r2SCAN ΔSCF on r2SCAN+rVV10 geometries gives a surface Ge atom (bonded to 4 Ge, and to Hf of the adsorbate; 1.7 Å below the adsorbate-free surface's top heavy atom) beside the adsorbed product of the step HfCl4 → HfCl3* + Cl* on clean Ge(100)-p(2×2) with buckled dimers (adsorbate coverage of 0.78 per nm²) (remark: its lab check passed, but had no case like this; a 3p hole stands in for the 3d one; the product may have lower forms) a Ge 3d5/2 binding energy (referenced to the vacuum level of the adsorbate-free surface, calibrated to one measured line) of 33.80 eV, a XPS chemical shift of Ge 3d5/2 from the substrate component of 0.00 eV, an initial-state component of the Ge 3d5/2 binding energy shift with respect to the substrate line of 0.05 eV and a Ge 3d5/2 XPS shift due to final-state effects, measured from the substrate's own peak of -0.05 eV.